DFT results

[HSE06 on r2SCAN+rVV10 geometries] AlN, layered hexagonal, buckling suppressed by constraint, cation-site dopants Zn (8.33%) and Si (8.33%), pinned to the wurtzite polymorph's (0001) surface mesh, biaxial in-plane strain of -3%, cation disorder from a single Al40Zn4Si4N48 SQS (remark: not checked against measurements): valence band maximum relative to that of the wurtzite film, aligned at the anions = 0.60 eV, conduction band offset (this phase's CBM minus the wurtzite film's, aligned on the anions) = 0.09 eV
[HSE06 on r2SCAN+rVV10 geometries] AlN with 16.7% cation-site Gd doping in the layered-hexagonal (h-BN-type) phase, layers held planar, pinned to the wurtzite polymorph's (0001) surface mesh, biaxial in-plane strain of +1%, cation disorder from a single Al40Gd8N48 SQS (remark: not checked against measurements; 4f levels left out): valence band maximum relative to that of the wurtzite film, aligned at the anions = 1.09 eV, conduction band offset (this phase's CBM minus the wurtzite film's, aligned on the anions) = -0.28 eV
[HSE06 on r2SCAN+rVV10 geometries] GaN with 8.33% cation-site Y doping in the layered-hexagonal (h-BN-type) phase, layers held planar, pinned to the wurtzite polymorph's (0001) surface mesh, biaxial in-plane strain of -2%, cation disorder from a single Ga44Y4N48 SQS (remark: not checked against measurements): valence band maximum relative to that of the wurtzite film, aligned at the anions = -0.06 eV, conduction band offset (this phase's CBM minus the wurtzite film's, aligned on the anions) = -0.33 eV
[HSE06 on r2SCAN+rVV10 geometries] AlN, layered hexagonal, buckling suppressed by constraint, cation-site dopants Ca (8.33%) and Si (8.33%), pinned to the wurtzite polymorph's (0001) surface mesh, biaxial in-plane strain of +1%, cation disorder from a single Al40Ca4Si4N48 SQS (remark: not checked against measurements): valence band maximum relative to that of the wurtzite film, aligned at the anions = 0.78 eV, conduction band offset (this phase's CBM minus the wurtzite film's, aligned on the anions) = 0.73 eV
[HSE06 on r2SCAN+rVV10 geometries] GaN with 33.3% cation-site Y doping in the layered-hexagonal (h-BN-type) phase, layers held planar, pinned to the wurtzite polymorph's (0001) surface mesh, biaxial in-plane strain of -1%, cation disorder from a single Ga32Y16N48 SQS (remark: not checked against measurements): valence band maximum relative to that of the wurtzite film, aligned at the anions = 0.43 eV, conduction band offset (this phase's CBM minus the wurtzite film's, aligned on the anions) = 0.00 eV
[HSE06 on r2SCAN+rVV10 geometries] Al0.67Sc0.33N with 16.7% cation-site La doping in the layered-hexagonal (h-BN-type) phase, layers held planar, pinned to the wurtzite polymorph's (0001) surface mesh, biaxial in-plane strain of -2%, cation disorder from a single Al24Sc16La8N48 SQS (remark: not checked against measurements): valence band maximum relative to that of the wurtzite film, aligned at the anions = 0.32 eV, conduction band offset (this phase's CBM minus the wurtzite film's, aligned on the anions) = -0.45 eV
[HSE06 on r2SCAN+rVV10 geometries] Al0.75Sc0.25N with 16.7% cation-site Ga doping in the layered-hexagonal (h-BN-type) phase, layers held planar, pinned to the wurtzite polymorph's (0001) surface mesh, biaxial in-plane strain of +2%, cation disorder from a single Al28Sc12Ga8N48 SQS (remark: not checked against measurements): valence band maximum relative to that of the wurtzite film, aligned at the anions = 1.08 eV, conduction band offset (this phase's CBM minus the wurtzite film's, aligned on the anions) = -0.31 eV
[HSE06 on r2SCAN+rVV10 geometries] GaN with 16.7% cation-site Lu doping in the layered-hexagonal (h-BN-type) phase, layers held planar, pinned to the wurtzite polymorph's (0001) surface mesh, biaxial in-plane strain of +2%, cation disorder from a single Ga40Lu8N48 SQS (remark: not checked against measurements): valence band maximum relative to that of the wurtzite film, aligned at the anions = 0.55 eV, conduction band offset (this phase's CBM minus the wurtzite film's, aligned on the anions) = 0.24 eV
[HSE06 on r2SCAN+rVV10 geometries] ZnO with 66.7% cation-site Mg doping in the layered-hexagonal (h-BN-type) phase, layers held planar, pinned to the wurtzite polymorph's (0001) surface mesh, biaxial in-plane strain of +2%, cation disorder from a single Mg32Zn16O48 SQS (remark: not checked against measurements): valence band maximum relative to that of the wurtzite film, aligned at the anions = 0.45 eV, conduction band offset (this phase's CBM minus the wurtzite film's, aligned on the anions) = 0.57 eV
[HSE06 on r2SCAN+rVV10 geometries] Al0.75Sc0.25N with 8.33% cation-site Y doping in the layered-hexagonal (h-BN-type) phase, layers held planar, pinned to the wurtzite polymorph's (0001) surface mesh, biaxial in-plane strain of -2%, cation disorder from a single Al32Sc12Y4N48 SQS (remark: not checked against measurements): valence band maximum relative to that of the wurtzite film, aligned at the anions = 1.26 eV, conduction band offset (this phase's CBM minus the wurtzite film's, aligned on the anions) = -0.69 eV
[HSE06 on r2SCAN+rVV10 geometries] Al0.75Sc0.25N with 8.33% cation-site Ga doping in the layered-hexagonal (h-BN-type) phase, layers held planar, pinned to the wurtzite polymorph's (0001) surface mesh, biaxial in-plane strain of +2%, cation disorder from a single Al32Sc12Ga4N48 SQS (remark: not checked against measurements): valence band maximum relative to that of the wurtzite film, aligned at the anions = 1.11 eV, conduction band offset (this phase's CBM minus the wurtzite film's, aligned on the anions) = -0.34 eV
[HSE06 on r2SCAN+rVV10 geometries] AlN with 8.33% cation-site Gd doping in the layered-hexagonal (h-BN-type) phase, layers held planar, pinned to the wurtzite polymorph's (0001) surface mesh, biaxial in-plane strain of -3%, cation disorder from a single Al44Gd4N48 SQS (remark: not checked against measurements; 4f levels left out): valence band maximum relative to that of the wurtzite film, aligned at the anions = 0.68 eV, conduction band offset (this phase's CBM minus the wurtzite film's, aligned on the anions) = -0.95 eV
[HSE06 on r2SCAN+rVV10 geometries] GaN with 16.7% cation-site Sc doping in the layered-hexagonal (h-BN-type) phase, layers held planar, pinned to the wurtzite polymorph's (0001) surface mesh, biaxial in-plane strain of +2%, cation disorder from a single Ga40Sc8N48 SQS (remark: not checked against measurements): valence band maximum relative to that of the wurtzite film, aligned at the anions = 0.58 eV, conduction band offset (this phase's CBM minus the wurtzite film's, aligned on the anions) = 0.31 eV
[HSE06 on r2SCAN+rVV10 geometries] AlN with 33.3% cation-site Gd doping in the layered-hexagonal (h-BN-type) phase, layers held planar, pinned to the wurtzite polymorph's (0001) surface mesh, biaxial in-plane strain of +1%, cation disorder from a single Al32Gd16N48 SQS (remark: not checked against measurements; 4f levels left out): valence band maximum relative to that of the wurtzite film, aligned at the anions = 0.66 eV, conduction band offset (this phase's CBM minus the wurtzite film's, aligned on the anions) = -0.44 eV
[HSE06 on r2SCAN+rVV10 geometries] layered hexagonal (held flat) ZnO with Mg on 16.7% of the cation sites, clamped to the wurtzite phase's (0001) plane at -1% biaxial strain, one quasi-random Zn40Mg8O48 cell (remark: not checked against measurements): valence band maximum relative to that of the wurtzite film, aligned at the anions = 0.10 eV, conduction band offset (this phase's CBM minus the wurtzite film's, aligned on the anions) = 0.47 eV
[HSE06 on r2SCAN+rVV10 geometries] layered hexagonal (held flat) Al0.67Sc0.33N with Ga on 8.33% of the cation sites, clamped to the wurtzite phase's (0001) plane at -3% biaxial strain, one quasi-random Al28Sc16Ga4N48 cell (remark: not checked against measurements): valence band maximum relative to that of the wurtzite film, aligned at the anions = 1.41 eV, conduction band offset (this phase's CBM minus the wurtzite film's, aligned on the anions) = -0.53 eV